Calculated properties

According to DFT (r2SCAN), Y3PdIn5 (P-62m, hexagonal) (ε_[1-100] = +1.5%, uniaxial) has a density of states N(E) averaged over approximately EF ± 0.2 eV of 0.297 states/eV per atom, an E(ε) − E(0) of 1.623 meV per atom and a uniaxial tensile stress (negative in compression) of 1.466 GPa.